Crystal  Space group  Theory  Result
YMoN3  C2/c  HSE06 with spin-orbit coupling where it matters, over all directions  electron effective mass m* 1.55 m₀
Ru7Sc4Ge6  Im-3m  phonons alone in r2SCAN, at 300 K  electronic mean free path ℓ at T = 300 K from r²SCAN, with any spin–orbit coupling correction included 3.1 nm; resistivity due to electron-phonon scattering at 300 K 94.95 μΩ-cm
Hf3YN4  R-3m  DFT-r2SCAN  mass density 11.57 g/cm^3; energy relative to competing phases 26 meV per atom; cohesive energy (E_coh) 7.22 eV/atom; total density of states (TDOS) at EF 0.27 per eV per atom
Mg3ZnTe4  P-43m  r2SCAN+rVV10 with independent particles and G0W0's gap, where absorption reaches 1 per μm  photon energy at α = 1 × 10⁴ cm⁻¹ 3.51 eV
ordered TiGe0.75Si0.25  P21/m  DFT-r2SCAN  r2SCAN plasma frequency 2.02 eV; ρ(300 K) for 8 nm × 8 nm wire from r2SCAN 72.8 μΩ-cm; electrical resistivity due to phonon scattering at 77 K, calculated with Ziman's formula and the r2SCAN functional 3.17 μΩ-cm; Drude relaxation time at 300 K (r2SCAN) 38.6 fs; temperature coefficient of resistivity (TCR) due to electron-phonon scattering at 300 K, calculated with r2SCAN 0.394 % per K; resistivity anisotropy ρ_max/ρ_min (r2SCAN) 1.09
V2Mg2BaO8  I41/acd  r2SCAN+U  mass density 4.24 g/cm^3; energy relative to competing phases -22 meV per atom
V4Ti2O9  P-3c1  Boltzmann equation in the hybrid HSE06  coherence fraction κC/κL at 300 K (HSE06, BTE) 5.20 %; HSE06 average phonon linewidth-to-frequency ratio at 300 K 1.2 %
HfTi3N4  Cmmm  DFT-r2SCAN  shear modulus 189 GPa; Young's modulus E 464 GPa